Compound  Symmetry  System  Functional  Result
B2 GaCo  -  at 6 GPa  PBEsol+DMFT  largest screened d-shell local moment in the paramagnetic phase 0.196 Bohr magnetons; max. instantaneous d moment 1.354 Bohr magnetons; m*/m_band 1.462
CuAgCl₆  P312  -  PBEsol+DMFT  largest screened d-shell local moment in the paramagnetic phase 0.005 Bohr magnetons; max. instantaneous d moment 0.295 Bohr magnetons
Pd₂GeO₆  C2/m  -  PBEsol+DMFT  largest screened d-shell local moment in the paramagnetic phase 0.008 Bohr magnetons; max. instantaneous d moment 1.108 Bohr magnetons
Hf2CrMn3  R-3m  +1.5% uniaxial strain along [1-100]  PBEsol+DMFT  largest screened d-shell local moment in the paramagnetic phase 1.267 Bohr magnetons; max. instantaneous d moment 2.444 Bohr magnetons; m*/m_band 2.326
B2 VRu  Pm-3m  -  PBEsol+DMFT  largest screened d-shell local moment in the paramagnetic phase 0.447 Bohr magnetons; max. instantaneous d moment 1.890 Bohr magnetons; m*/m_band 1.379
RhLiRb₂Br₆  P3̄m1  +1% uniaxial strain along [11-20]  PBEsol+DMFT  largest screened d-shell local moment in the paramagnetic phase 0.018 Bohr magnetons; max. instantaneous d moment 1.119 Bohr magnetons
Ti₂TaZrGe₂  P4mm  -  PBEsol+DMFT  largest screened d-shell local moment in the paramagnetic phase 0.271 Bohr magnetons; max. instantaneous d moment 1.654 Bohr magnetons; m*/m_band 1.218
AlCuRh₂  P4/mmm  -  PBEsol+DMFT  largest screened d-shell local moment in the paramagnetic phase 0.113 Bohr magnetons; max. instantaneous d moment 1.162 Bohr magnetons; m*/m_band 1.191
TaNb2SiC4  P3m1  -  PBEsol+DMFT  largest screened d-shell local moment in the paramagnetic phase 0.115 Bohr magnetons; max. instantaneous d moment 1.645 Bohr magnetons; m*/m_band 1.051
Ru₄V₃Zr  P4/mmm  -  PBEsol+DMFT  largest screened d-shell local moment in the paramagnetic phase 1.026 Bohr magnetons; max. instantaneous d moment 2.108 Bohr magnetons; m*/m_band 1.511
Fe₃VSe₄  P4̄3m  -  PBEsol+DMFT  largest screened d-shell local moment in the paramagnetic phase 2.689 Bohr magnetons; max. instantaneous d moment 2.843 Bohr magnetons
MoTa₂N₃  R32  -1% uniaxial strain along [0001]  PBEsol+DMFT  largest screened d-shell local moment in the paramagnetic phase 0.107 Bohr magnetons; max. instantaneous d moment 1.652 Bohr magnetons; m*/m_band 1.058